First-principles data

* RbO3Cl (R3m): r2SCAN shear modulus (Hill average) 12.32 GPa, Young's modulus (Hill average) 31.05 GPa, elastic constant C11 44.10 GPa, elastic constant C12 14.50 GPa, elastic constant C13 15.18 GPa